Relaxed structures from a DFT study of Sc on Si's site at the Si core of the basal 30° Shockley partial in SiC (P63mc)

They can include metastable forms and reference structures, such as a clean host or a free molecule. Learned potentials proposed many of the starting structures, and made any amorphous part.

The defect in the perfect supercell (C448ScSi447, net moment 1 μB), relaxed in r2SCAN:
896
Lattice="18.6574 -20.1532 -1.5388 18.6574 20.1532 1.5388 0 0 12.3107" pbc="T T T"
Si 17.768 -17.621 -0.009
C 17.76 -15.722 0.012
Si 15.988 -15.11 0.003
Si 21.327 -15.109 0
C 15.988 -13.221 0
C 21.325 -13.221 0.002
Si 14.213 -12.594 0
Si 19.546 -12.595 -0.001
Si 24.877 -12.596 0
C 14.214 -10.699 0
C 19.546 -10.7 0
C 24.877 -10.701 0
Si 10.662 -10.078 0
Si 15.992 -10.077 0
Si 21.323 -10.077 0
Si 26.653 -10.078 0
C 10.663 -8.189 0
C 15.992 -8.188 0
C 21.323 -8.188 0
C 26.653 -8.189 0
Si 7.111 -7.56 0
Si 12.44 -7.558 0
Si 17.769 -7.558 0
Si 23.099 -7.558 0
Si 28.429 -7.558 0
C 7.113 -5.665 0
C 12.441 -5.663 0
C 17.77 -5.663 0
C 23.099 -5.663 0
C 28.428 -5.664 0
Si 5.337 -5.043 0
Si 10.665 -5.04 0
Si 15.994 -5.04 0
Si 21.322 -5.04 0
Si 26.651 -5.04 0
Si 31.981 -5.039 0
C 5.339 -3.153 0
C 10.666 -3.151 0
C 15.994 -3.151 0
C 21.322 -3.151 0
C 26.65 -3.151 0
C 31.979 -3.15 0
Si 3.563 -2.529 0
Si 8.891 -2.52 0
Si 14.218 -2.52 0
Si 19.546 -2.52 0
Si 24.873 -2.52 0
Si 30.201 -2.519 0
C 35.313 -0.694 0.001
C 3.557 -0.63 0
C 8.892 -0.625 0
C 14.218 -0.625 0
C 19.545 -0.625 0
C 24.872 -0.625 0
C 30.194 -0.625 0
Si 5.341 0 0.001
Si 10.668 -0.001 0
Si 15.994 -0.001 0
Si 21.321 -0.001 0
Si 26.648 -0.001 0
Si 31.97 -0.002 0
C 18.654 -18.261 1.543
Si 20.433 -17.632 1.539
C 15.098 -15.737 1.541
C 20.433 -15.737 1.538
Si 18.654 -15.109 1.54
C 13.324 -13.226 1.539
C 18.658 -13.221 1.541
C 23.99 -13.226 1.54
Si 16.88 -12.594 1.539
Si 22.212 -12.594 1.54
C 11.549 -10.701 1.539
C 16.88 -10.699 1.539
C 22.212 -10.699 1.54
Si 13.327 -10.077 1.539
Si 18.658 -10.077 1.539
Si 23.988 -10.077 1.539
C 7.998 -8.19 1.539
C 13.327 -8.188 1.539
C 18.658 -8.188 1.539
C 23.988 -8.189 1.539
C 29.318 -8.19 1.539
Si 9.775 -7.559 1.539
Si 15.105 -7.558 1.539
Si 20.434 -7.558 1.539
Si 25.764 -7.558 1.539
C 9.777 -5.664 1.539
C 15.105 -5.663 1.539
C 20.434 -5.663 1.539
C 25.763 -5.664 1.539
C 31.093 -5.664 1.539
Si 8.001 -5.041 1.539
Si 13.329 -5.04 1.539
Si 18.658 -5.039 1.539
Si 23.987 -5.04 1.539
Si 29.316 -5.04 1.539
C 8.003 -3.152 1.539
C 13.33 -3.151 1.539
C 18.658 -3.151 1.539
C 23.986 -3.151 1.539
C 29.314 -3.151 1.539
Si 6.228 -2.521 1.54
Si 11.554 -2.52 1.539
Si 16.882 -2.52 1.539
Si 22.21 -2.52 1.539
Si 27.537 -2.52 1.539
Si 32.86 -2.517 1.545
C 6.229 -0.626 1.539
C 11.555 -0.625 1.539
C 16.882 -0.625 1.539
C 22.209 -0.625 1.539
C 27.534 -0.625 1.539
Si 8.005 -0.001 1.538
Si 13.331 -0.001 1.539
Si 18.658 -0.001 1.539
Si 23.985 -0.001 1.539
Si 29.309 -0.001 1.54
Si 34.605 -0.004 1.543
C 2.671 1.89 1.542
C 8.002 1.888 1.539
C 13.33 1.887 1.539
C 18.658 1.887 1.539
C 23.985 1.888 1.539
C 29.313 1.888 1.539
C 34.642 1.889 1.541
Si 4.447 2.522 1.54
Si 9.778 2.519 1.539
Si 15.106 2.519 1.539
Si 20.434 2.519 1.539
Si 25.762 2.519 1.539
Si 31.091 2.519 1.539
C 4.447 4.416 1.54
C 9.776 4.413 1.539
C 15.105 4.413 1.539
C 20.434 4.413 1.539
C 25.763 4.413 1.539
C 31.092 4.414 1.539
Si 7.999 5.038 1.539
Si 13.329 5.037 1.539
Si 18.658 5.037 1.539
Si 23.987 5.037 1.539
Si 29.317 5.037 1.539
C 7.997 6.926 1.539
C 13.328 6.926 1.539
C 18.657 6.926 1.539
C 23.987 6.925 1.539
C 29.317 6.926 1.539
Si 11.551 7.557 1.539
Si 16.881 7.556 1.539
Si 22.211 7.556 1.539
Si 27.541 7.556 1.539
C 11.55 9.451 1.539
C 16.881 9.451 1.539
C 22.212 9.451 1.539
C 27.542 9.451 1.539
Si 13.326 10.075 1.539
Si 18.658 10.074 1.539
Si 23.989 10.072 1.539
C 13.325 11.963 1.539
C 18.658 11.963 1.539
C 23.991 11.96 1.539
Si 15.101 12.594 1.539
Si 20.433 12.595 1.539
C 15.1 14.487 1.539
C 20.433 14.495 1.539
Si 18.658 15.133 1.539
C 18.659 17.062 1.538
Si 16.822 17.63 1.539
Sc 18.683 20.02 1.534
Si 18.649 -20.145 1.58
C 32.829 -0.624 1.561
Si 2.708 0.004 1.571
C 1.023 -0.71 1.782
Si 17.763 -17.627 3.077
C 17.766 -15.735 3.079
Si 15.988 -15.113 3.078
Si 21.322 -15.115 3.077
C 15.991 -13.225 3.078
C 21.324 -13.226 3.078
Si 14.214 -12.595 3.078
Si 19.547 -12.593 3.078
Si 24.878 -12.596 3.078
C 14.215 -10.7 3.078
C 19.547 -10.699 3.078
C 24.877 -10.701 3.078
Si 10.662 -10.078 3.078
Si 15.992 -10.077 3.078
Si 21.323 -10.076 3.078
Si 26.653 -10.078 3.078
C 10.663 -8.189 3.078
C 15.993 -8.188 3.078
C 21.323 -8.188 3.078
C 26.653 -8.189 3.078
Si 7.11 -7.56 3.078
Si 12.44 -7.558 3.078
Si 17.769 -7.558 3.078
Si 23.099 -7.558 3.078
Si 28.429 -7.559 3.078
C 7.113 -5.666 3.078
C 12.441 -5.663 3.078
C 17.77 -5.663 3.078
C 23.099 -5.663 3.077
C 28.428 -5.664 3.078
Si 5.337 -5.043 3.079
Si 10.665 -5.04 3.078
Si 15.994 -5.04 3.078
Si 21.322 -5.039 3.078
Si 26.651 -5.04 3.078
Si 31.979 -5.042 3.079
C 5.342 -3.155 3.08
C 10.667 -3.152 3.078
C 15.994 -3.151 3.078
C 21.322 -3.151 3.078
C 26.649 -3.151 3.078
C 31.975 -3.154 3.081
Si 3.569 -2.522 3.083
Si 8.891 -2.52 3.078
Si 14.218 -2.52 3.078
Si 19.546 -2.52 3.078
Si 24.873 -2.52 3.078
Si 30.198 -2.52 3.08
C 3.6 -0.627 3.103
C 8.892 -0.625 3.077
C 14.219 -0.625 3.078
C 19.545 -0.625 3.078
C 24.871 -0.625 3.078
C 30.187 -0.625 3.085
C 35.53 -0.629 3.079
Si 5.361 0.002 3.087
Si 10.668 -0.001 3.078
Si 15.994 -0.001 3.078
Si 21.321 -0.001 3.078
Si 26.647 -0.001 3.078
Si 31.958 0.002 3.088
C 5.34 1.89 3.079
C 10.666 1.888 3.078
C 15.994 1.887 3.078
C 21.321 1.887 3.078
C 26.649 1.888 3.078
C 31.975 1.89 3.081
Si 7.115 2.521 3.079
Si 12.442 2.519 3.078
Si 17.77 2.518 3.078
Si 23.098 2.519 3.078
Si 28.426 2.519 3.078
Si 33.754 2.521 3.076
C 7.112 4.415 3.079
C 12.441 4.413 3.078
C 17.77 4.413 3.078
C 23.098 4.413 3.078
C 28.427 4.414 3.078
Si 5.334 5.038 3.079
Si 10.664 5.037 3.078
Si 15.993 5.037 3.078
Si 21.322 5.037 3.078
Si 26.651 5.037 3.078
Si 31.98 5.038 3.078
C 10.663 6.926 3.078
C 15.993 6.926 3.078
C 21.322 6.926 3.078
C 26.652 6.926 3.078
Si 8.886 7.557 3.078
Si 14.216 7.557 3.078
Si 19.546 7.556 3.078
Si 24.876 7.556 3.078
Si 30.206 7.557 3.078
C 8.885 9.451 3.078
C 14.216 9.451 3.078
C 19.546 9.451 3.078
C 24.877 9.45 3.078
Si 10.661 10.075 3.078
Si 15.992 10.075 3.078
Si 21.323 10.074 3.077
Si 26.654 10.074 3.078
C 15.992 11.965 3.078
C 21.324 11.964 3.077
Si 12.437 12.594 3.078
Si 17.769 12.596 3.075
Si 23.104 12.59 3.078
C 17.769 14.496 3.075
C 23.108 14.482 3.078
Si 15.985 15.106 3.082
Si 21.332 15.101 3.079
C 15.979 16.985 3.09
C 21.345 16.982 3.081
Si 19.578 17.608 3.129
C 18.652 -18.259 4.617
Si 20.433 -17.633 4.616
C 15.099 -15.738 4.617
C 20.434 -15.739 4.617
Si 18.656 -15.113 4.616
C 13.325 -13.226 4.617
C 18.658 -13.224 4.617
C 23.99 -13.227 4.617
Si 16.88 -12.595 4.617
Si 22.212 -12.596 4.617
C 11.55 -10.701 4.617
C 16.881 -10.7 4.617
C 22.212 -10.701 4.617
Si 13.327 -10.077 4.617
Si 18.658 -10.076 4.617
Si 23.988 -10.077 4.617
C 7.998 -8.19 4.617
C 13.328 -8.189 4.617
C 18.658 -8.188 4.617
C 23.988 -8.189 4.616
C 29.317 -8.19 4.617
Si 9.775 -7.559 4.617
Si 15.105 -7.558 4.617
Si 20.434 -7.557 4.617
Si 25.764 -7.558 4.616
C 9.777 -5.664 4.617
C 15.106 -5.663 4.617
C 20.434 -5.663 4.617
C 25.763 -5.664 4.616
C 31.091 -5.666 4.617
Si 8.001 -5.041 4.617
Si 13.33 -5.04 4.617
Si 18.658 -5.039 4.617
Si 23.986 -5.04 4.616
Si 29.314 -5.041 4.617
C 8.005 -3.152 4.618
C 13.331 -3.151 4.617
C 18.658 -3.151 4.617
C 23.985 -3.151 4.616
C 29.312 -3.152 4.618
Si 6.23 -2.521 4.618
Si 11.555 -2.52 4.617
Si 16.882 -2.52 4.617
Si 22.209 -2.52 4.616
Si 27.535 -2.52 4.617
Si 32.864 -2.521 4.618
C 6.24 -0.626 4.623
C 11.556 -0.625 4.616
C 16.882 -0.625 4.617
C 22.208 -0.625 4.616
C 27.531 -0.625 4.619
C 32.861 -0.625 4.619
Si 2.675 0 4.622
Si 8.012 0 4.62
Si 13.332 -0.001 4.616
Si 18.658 -0.001 4.617
Si 23.984 -0.001 4.616
Si 29.305 0 4.62
Si 34.637 0 4.617
C 2.667 1.887 4.617
C 8.004 1.888 4.617
C 13.33 1.887 4.617
C 18.658 1.887 4.617
C 23.985 1.888 4.616
C 29.311 1.889 4.618
C 34.643 1.889 4.617
Si 4.446 2.519 4.617
Si 9.779 2.52 4.617
Si 15.106 2.519 4.617
Si 20.434 2.518 4.616
Si 25.761 2.519 4.616
Si 31.088 2.521 4.618
C 4.444 4.414 4.617
C 9.777 4.414 4.617
C 15.105 4.413 4.617
C 20.434 4.413 4.617
C 25.762 4.414 4.617
C 31.09 4.416 4.617
Si 8 5.038 4.617
Si 13.329 5.037 4.617
Si 18.658 5.037 4.617
Si 23.986 5.037 4.617
Si 29.315 5.038 4.617
C 7.998 6.926 4.617
C 13.328 6.925 4.616
C 18.657 6.925 4.616
C 23.987 6.926 4.617
C 29.317 6.927 4.617
Si 11.551 7.556 4.617
Si 16.881 7.556 4.616
Si 22.211 7.556 4.616
Si 27.541 7.557 4.617
C 11.55 9.451 4.617
C 16.881 9.451 4.616
C 22.211 9.451 4.616
C 27.542 9.451 4.617
Si 13.326 10.074 4.617
Si 18.657 10.074 4.616
Si 23.989 10.073 4.617
C 13.325 11.962 4.617
C 18.657 11.964 4.615
C 23.99 11.962 4.617
Si 15.101 12.591 4.618
Si 20.435 12.591 4.617
C 15.099 14.483 4.62
C 20.435 14.485 4.617
Si 18.653 15.1 4.623
C 18.648 16.98 4.633
Si 16.874 17.627 4.619
C 0.894 -0.63 4.651
Si 17.762 -17.626 6.155
C 17.766 -15.734 6.154
Si 15.988 -15.113 6.155
Si 21.322 -15.115 6.156
C 15.991 -13.225 6.155
C 21.324 -13.226 6.155
Si 14.214 -12.595 6.156
Si 19.547 -12.593 6.155
Si 24.878 -12.596 6.155
C 14.215 -10.7 6.156
C 19.547 -10.699 6.155
C 24.877 -10.701 6.155
Si 10.662 -10.078 6.155
Si 15.992 -10.077 6.155
Si 21.323 -10.076 6.155
Si 26.653 -10.078 6.155
C 10.663 -8.19 6.155
C 15.993 -8.188 6.155
C 21.323 -8.188 6.155
C 26.652 -8.19 6.155
Si 7.11 -7.559 6.155
Si 12.44 -7.558 6.155
Si 17.769 -7.558 6.156
Si 23.099 -7.558 6.155
Si 28.428 -7.559 6.155
C 7.111 -5.664 6.155
C 12.441 -5.664 6.155
C 17.77 -5.663 6.155
C 23.099 -5.663 6.155
C 28.427 -5.665 6.155
Si 5.335 -5.041 6.155
Si 10.666 -5.04 6.155
Si 15.994 -5.04 6.155
Si 21.322 -5.039 6.155
Si 26.65 -5.04 6.155
Si 31.979 -5.041 6.155
C 5.337 -3.152 6.155
C 10.668 -3.152 6.155
C 15.994 -3.151 6.155
C 21.322 -3.151 6.155
C 26.648 -3.152 6.155
C 31.977 -3.153 6.155
Si 3.561 -2.521 6.155
Si 8.894 -2.521 6.155
Si 14.218 -2.52 6.155
Si 19.546 -2.52 6.155
Si 24.872 -2.52 6.155
Si 30.2 -2.52 6.155
C 3.567 -0.627 6.155
C 8.899 -0.626 6.156
C 14.218 -0.625 6.155
C 19.545 -0.625 6.155
C 24.869 -0.625 6.155
C 30.197 -0.625 6.155
C 35.528 -0.625 6.155
Si 5.345 -0.001 6.155
Si 10.672 -0.001 6.156
Si 15.994 -0.001 6.155
Si 21.321 -0.001 6.155
Si 26.644 -0.001 6.155
Si 31.974 0 6.155
Si 37.298 0.011 6.155
C 5.336 1.887 6.155
C 10.668 1.888 6.155
C 15.994 1.887 6.155
C 21.321 1.887 6.155
C 26.648 1.888 6.155
C 31.977 1.889 6.155
Si 7.114 2.52 6.155
Si 12.443 2.519 6.155
Si 17.77 2.518 6.155
Si 23.098 2.518 6.155
Si 28.424 2.52 6.155
Si 33.754 2.521 6.155
C 7.11 4.414 6.155
C 12.441 4.413 6.155
C 17.77 4.413 6.155
C 23.098 4.413 6.155
C 28.426 4.415 6.155
Si 5.332 5.038 6.155
Si 10.665 5.037 6.155
Si 15.993 5.037 6.155
Si 21.322 5.037 6.155
Si 26.651 5.037 6.155
Si 31.98 5.039 6.155
C 10.663 6.926 6.155
C 15.992 6.925 6.155
C 21.322 6.925 6.155
C 26.652 6.926 6.156
Si 8.886 7.557 6.155
Si 14.215 7.556 6.155
Si 19.546 7.556 6.155
Si 24.876 7.556 6.156
Si 30.206 7.557 6.155
C 14.214 9.45 6.155
C 8.885 9.451 6.155
C 19.546 9.451 6.155
C 24.877 9.451 6.156
Si 10.661 10.075 6.155
Si 15.991 10.072 6.156
Si 21.323 10.073 6.155
Si 26.654 10.074 6.156
C 15.99 11.959 6.156
C 21.324 11.962 6.156
Si 12.436 12.593 6.156
Si 17.766 12.588 6.157
Si 23.101 12.593 6.156
C 17.764 14.48 6.158
C 23.102 14.489 6.155
Si 15.987 15.11 6.157
Si 21.324 15.111 6.156
C 15.986 16.999 6.157
C 21.326 17.002 6.156
Si 19.546 17.629 6.162
Si 18.647 -20.144 7.65
C 18.654 -18.261 7.69
Si 20.434 -17.632 7.694
C 15.098 -15.737 7.693
C 20.433 -15.737 7.695
Si 18.654 -15.108 7.693
C 13.324 -13.226 7.694
C 18.658 -13.221 7.692
C 23.99 -13.226 7.693
Si 16.88 -12.594 7.695
Si 22.212 -12.593 7.693
C 11.549 -10.701 7.694
C 16.88 -10.699 7.694
C 22.212 -10.699 7.693
Si 13.327 -10.077 7.694
Si 18.658 -10.077 7.694
Si 23.988 -10.077 7.694
C 7.998 -8.19 7.694
C 13.328 -8.188 7.694
C 18.658 -8.188 7.694
C 23.988 -8.189 7.694
C 29.317 -8.19 7.694
Si 9.775 -7.559 7.694
Si 15.105 -7.558 7.694
Si 20.434 -7.558 7.694
Si 25.764 -7.558 7.694
C 9.777 -5.664 7.694
C 15.105 -5.663 7.694
C 20.434 -5.663 7.694
C 25.763 -5.664 7.694
C 31.091 -5.666 7.694
Si 8.001 -5.041 7.694
Si 13.33 -5.04 7.694
Si 18.658 -5.039 7.694
Si 23.986 -5.04 7.694
Si 29.314 -5.041 7.694
C 8.005 -3.152 7.693
C 13.331 -3.151 7.694
C 18.658 -3.151 7.694
C 23.985 -3.151 7.694
C 29.312 -3.153 7.693
Si 6.23 -2.521 7.692
Si 11.555 -2.52 7.695
Si 16.882 -2.52 7.694
Si 22.209 -2.52 7.694
Si 27.535 -2.52 7.693
Si 32.864 -2.521 7.693
C 0.895 -0.63 7.659
C 6.24 -0.626 7.688
C 11.556 -0.625 7.695
C 16.882 -0.625 7.694
C 22.208 -0.625 7.694
C 27.531 -0.625 7.692
C 32.861 -0.625 7.692
Si 2.676 0.001 7.688
Si 8.012 0 7.692
Si 13.332 -0.001 7.695
Si 18.658 -0.001 7.694
Si 23.984 -0.001 7.694
Si 29.305 0 7.691
Si 34.636 0 7.694
C 2.668 1.887 7.694
C 8.003 1.888 7.694
C 13.33 1.887 7.694
C 18.658 1.887 7.694
C 23.985 1.888 7.694
C 29.311 1.889 7.693
C 34.643 1.889 7.694
Si 4.446 2.519 7.694
Si 9.779 2.52 7.694
Si 15.106 2.519 7.694
Si 20.434 2.518 7.694
Si 25.761 2.519 7.694
Si 31.088 2.521 7.693
C 4.444 4.414 7.694
C 9.777 4.414 7.694
C 15.105 4.413 7.694
C 20.434 4.413 7.694
C 25.762 4.414 7.694
C 31.09 4.416 7.693
Si 8 5.038 7.694
Si 13.329 5.037 7.694
Si 18.658 5.037 7.694
Si 23.986 5.037 7.694
Si 29.315 5.038 7.694
C 7.998 6.926 7.694
C 13.328 6.925 7.694
C 18.658 6.925 7.694
C 23.987 6.925 7.694
C 29.317 6.927 7.694
Si 11.551 7.556 7.694
Si 16.881 7.555 7.694
Si 22.211 7.556 7.694
Si 27.541 7.557 7.694
C 16.881 9.449 7.694
C 11.55 9.451 7.694
C 22.211 9.45 7.694
C 27.542 9.451 7.694
Si 13.326 10.073 7.694
Si 18.658 10.072 7.694
Si 23.989 10.074 7.694
C 13.325 11.962 7.694
C 18.658 11.96 7.694
C 23.989 11.963 7.694
Si 15.101 12.591 7.694
Si 20.434 12.592 7.694
C 15.099 14.486 7.694
C 20.434 14.488 7.694
Si 18.654 15.107 7.694
C 18.653 16.994 7.694
Si 16.875 17.632 7.694
Si 17.768 -17.62 9.242
C 17.76 -15.721 9.22
Si 15.988 -15.11 9.23
Si 21.327 -15.109 9.233
C 15.988 -13.221 9.233
C 21.325 -13.221 9.231
Si 14.213 -12.594 9.233
Si 19.546 -12.595 9.234
Si 24.877 -12.596 9.233
C 14.214 -10.699 9.233
C 19.546 -10.7 9.233
C 24.877 -10.701 9.233
Si 10.662 -10.078 9.233
Si 15.992 -10.077 9.233
Si 21.323 -10.077 9.233
Si 26.653 -10.078 9.233
C 10.663 -8.189 9.233
C 15.992 -8.188 9.233
C 21.323 -8.188 9.233
C 26.653 -8.189 9.233
Si 7.11 -7.56 9.233
Si 12.44 -7.558 9.233
Si 17.769 -7.558 9.233
Si 23.099 -7.558 9.233
Si 28.429 -7.559 9.233
C 7.113 -5.666 9.233
C 12.441 -5.663 9.233
C 17.77 -5.663 9.233
C 23.099 -5.663 9.233
C 28.428 -5.664 9.233
Si 5.337 -5.043 9.232
Si 10.665 -5.04 9.233
Si 15.994 -5.04 9.233
Si 21.322 -5.04 9.233
Si 26.651 -5.04 9.233
Si 31.979 -5.042 9.231
C 5.342 -3.155 9.231
C 10.667 -3.151 9.233
C 15.994 -3.151 9.233
C 21.322 -3.151 9.233
C 26.649 -3.151 9.233
C 31.975 -3.154 9.229
Si 3.57 -2.523 9.227
Si 8.891 -2.52 9.233
Si 14.218 -2.52 9.233
Si 19.546 -2.52 9.233
Si 24.873 -2.52 9.233
Si 30.198 -2.52 9.231
C 3.6 -0.628 9.207
C 8.892 -0.625 9.234
C 14.219 -0.625 9.233
C 19.545 -0.625 9.233
C 24.871 -0.625 9.233
C 30.187 -0.625 9.226
C 35.53 -0.629 9.232
Si 5.362 0.003 9.224
Si 10.668 -0.001 9.234
Si 15.994 -0.001 9.233
Si 21.321 -0.001 9.233
Si 26.647 -0.001 9.233
Si 31.958 0.002 9.223
C 5.34 1.89 9.232
C 10.666 1.888 9.233
C 15.994 1.887 9.233
C 21.321 1.887 9.233
C 26.649 1.888 9.233
C 31.975 1.89 9.229
Si 7.115 2.521 9.232
Si 12.442 2.519 9.233
Si 17.77 2.518 9.233
Si 23.098 2.518 9.233
Si 28.426 2.519 9.233
Si 33.754 2.521 9.234
C 7.112 4.415 9.232
C 12.441 4.413 9.233
C 17.77 4.413 9.233
C 23.098 4.413 9.233
C 28.427 4.414 9.233
Si 5.334 5.038 9.232
Si 10.664 5.037 9.233
Si 15.993 5.037 9.233
Si 21.322 5.037 9.233
Si 26.651 5.037 9.233
Si 31.98 5.038 9.233
C 10.663 6.926 9.233
C 15.992 6.925 9.233
C 21.322 6.925 9.233
C 26.652 6.926 9.233
Si 8.886 7.557 9.233
Si 14.215 7.556 9.233
Si 19.546 7.556 9.233
Si 24.876 7.556 9.233
Si 30.206 7.557 9.233
C 14.214 9.45 9.233
C 8.884 9.451 9.233
C 19.546 9.451 9.234
C 24.877 9.451 9.233
Si 10.661 10.075 9.233
Si 15.991 10.072 9.233
Si 21.323 10.073 9.233
Si 26.654 10.074 9.233
C 15.99 11.959 9.232
C 21.324 11.962 9.233
Si 12.436 12.593 9.233
Si 17.766 12.588 9.232
Si 23.101 12.593 9.233
C 17.764 14.48 9.23
C 23.102 14.489 9.233
Si 15.987 15.11 9.231
Si 21.324 15.111 9.232
C 15.986 16.999 9.231
C 21.326 17.002 9.232
Si 19.546 17.628 9.225
C 1.028 -0.713 10.52
C 32.829 -0.624 10.75
Si 2.712 0.006 10.74
C 18.659 -18.139 10.772
Si 20.427 -17.618 10.772
C 15.102 -15.737 10.772
C 20.45 -15.721 10.772
Si 18.656 -15.123 10.772
C 13.324 -13.226 10.772
C 18.657 -13.227 10.772
C 23.989 -13.226 10.772
Si 16.88 -12.595 10.772
Si 22.212 -12.594 10.772
C 11.549 -10.701 10.772
C 16.881 -10.7 10.772
C 22.212 -10.7 10.772
Si 13.326 -10.077 10.772
Si 18.657 -10.077 10.772
Si 23.988 -10.077 10.772
C 7.998 -8.19 10.772
C 13.327 -8.188 10.772
C 18.658 -8.188 10.772
C 23.988 -8.189 10.772
C 29.318 -8.19 10.772
Si 9.775 -7.559 10.772
Si 15.104 -7.558 10.772
Si 20.434 -7.558 10.772
Si 25.764 -7.558 10.772
C 9.777 -5.664 10.772
C 15.105 -5.663 10.772
C 20.434 -5.663 10.772
C 25.763 -5.664 10.772
C 31.093 -5.664 10.772
Si 8.001 -5.041 10.772
Si 13.329 -5.04 10.772
Si 18.658 -5.04 10.772
Si 23.987 -5.04 10.772
Si 29.316 -5.04 10.772
C 8.003 -3.152 10.772
C 13.33 -3.151 10.772
C 18.658 -3.151 10.772
C 23.986 -3.151 10.772
C 29.314 -3.151 10.771
Si 6.228 -2.521 10.771
Si 11.554 -2.52 10.772
Si 16.882 -2.52 10.772
Si 22.21 -2.52 10.772
Si 27.537 -2.52 10.772
Si 32.86 -2.517 10.766
C 6.23 -0.626 10.772
C 11.555 -0.625 10.772
C 16.882 -0.625 10.772
C 22.209 -0.625 10.772
C 27.534 -0.625 10.771
Si 8.006 -0.001 10.773
Si 13.331 -0.001 10.772
Si 18.658 -0.001 10.772
Si 23.985 -0.001 10.772
Si 29.309 -0.001 10.771
Si 34.605 -0.004 10.768
C 2.672 1.89 10.769
C 8.002 1.888 10.772
C 13.33 1.887 10.772
C 18.658 1.887 10.772
C 23.985 1.887 10.772
C 29.313 1.888 10.771
C 34.642 1.889 10.77
Si 4.448 2.523 10.771
Si 9.778 2.519 10.772
Si 15.106 2.518 10.772
Si 20.434 2.518 10.772
Si 25.762 2.519 10.772
Si 31.091 2.519 10.772
C 4.447 4.416 10.771
C 9.776 4.413 10.772
C 15.105 4.413 10.772
C 20.434 4.413 10.772
C 25.763 4.413 10.772
C 31.092 4.414 10.772
Si 7.999 5.038 10.772
Si 13.329 5.037 10.772
Si 18.658 5.037 10.772
Si 23.987 5.037 10.772
Si 29.317 5.037 10.772
C 7.997 6.926 10.772
C 13.328 6.925 10.772
C 18.657 6.925 10.772
C 23.987 6.925 10.772
C 29.317 6.926 10.772
Si 11.55 7.556 10.772
Si 16.881 7.556 10.772
Si 22.211 7.556 10.772
Si 27.541 7.556 10.772
C 11.55 9.451 10.772
C 16.881 9.451 10.772
C 22.211 9.451 10.772
C 27.542 9.451 10.772
Si 13.326 10.074 10.772
Si 18.657 10.074 10.773
Si 23.989 10.073 10.772
C 13.325 11.962 10.772
C 18.657 11.964 10.773
C 23.99 11.962 10.771
Si 15.101 12.591 10.77
Si 20.435 12.591 10.771
C 15.098 14.483 10.768
C 20.435 14.485 10.771
Si 18.653 15.099 10.765
C 18.648 16.98 10.754
Si 16.873 17.627 10.77
C 5.335 1.888 12.311
C 10.666 1.887 12.311
C 15.994 1.887 12.311
C 21.322 1.887 12.311
C 26.649 1.888 12.311
C 31.978 1.888 12.311
Si 7.112 2.519 12.311
Si 12.442 2.519 12.311
Si 17.77 2.518 12.311
Si 23.098 2.519 12.311
Si 28.426 2.519 12.311
Si 33.758 2.519 12.311
C 7.111 4.414 12.311
C 12.441 4.413 12.311
C 17.77 4.413 12.311
C 23.098 4.413 12.311
C 28.427 4.413 12.311
Si 5.333 5.039 12.311
Si 10.664 5.037 12.311
Si 15.993 5.037 12.311
Si 21.322 5.037 12.311
Si 26.652 5.037 12.311
Si 31.983 5.038 12.311
C 10.662 6.926 12.311
C 15.993 6.926 12.311
C 21.322 6.926 12.311
C 26.652 6.926 12.311
Si 8.885 7.557 12.311
Si 14.216 7.556 12.311
Si 19.546 7.556 12.311
Si 24.876 7.556 12.311
Si 30.206 7.557 12.311
C 8.885 9.452 12.311
C 14.216 9.451 12.311
C 19.546 9.451 12.311
C 24.877 9.45 12.31
Si 10.661 10.075 12.311
Si 15.992 10.075 12.311
Si 21.323 10.074 12.311
Si 26.654 10.074 12.311
C 15.992 11.964 12.31
C 21.324 11.964 12.311
Si 12.437 12.594 12.311
Si 17.769 12.596 12.313
Si 23.104 12.59 12.311
C 17.769 14.495 12.313
C 23.108 14.482 12.311
Si 15.984 15.106 12.306
Si 21.333 15.1 12.309
C 15.979 16.985 12.299
C 21.346 16.982 12.307
Si 19.578 17.605 12.259
